DFT results

ligand-exchange pathway from IrCl(CO)<sub>3</sub> + Al(C<sub>2</sub>H<sub>5</sub>)<sub>3</sub> to Ir(C<sub>2</sub>H<sub>5</sub>)(CO)<sub>3</sub> + Al(C<sub>2</sub>H<sub>5</sub>)<sub>2</sub>Cl in the gas phase
functional: ωB97X-D3(BJ)
reacting Ir-Cl bond length in reactant 1: 2.33 Å
Mayer bond order in reactant 1 of the Ir–Cl bond involved in the reaction: 0.75
Ir partial charge in the first reactant (Hirshfeld scheme): 0.00 e
internuclear distance of the reacting Al–C bond in the second reactant: 1.96 Å
Mayer's bond order for the reacting aluminum-carbon bond in the second-listed reactant: 1.03
q<sub>Hirshfeld</sub>(Al) in reactant 2: 0.57 e

the transition state of the gas-phase protolysis IrCl3 + H2O2 → Ir(OOH)Cl2 + HCl, triplet path
functional: ωB97X-D3(BJ)
length of the Ir-Cl bond being cleaved: 2.39 Å
bond order (Mayer) of the Ir–Cl bond undergoing cleavage: 0.56
length of the H-O bond being cleaved: 1.48 Å
bond order (Mayer) of the H–O bond undergoing cleavage: 0.20
Ir···O separation in the nascent bond: 1.95 Å
Mayer bond order of the developing iridium–oxygen bond: 0.83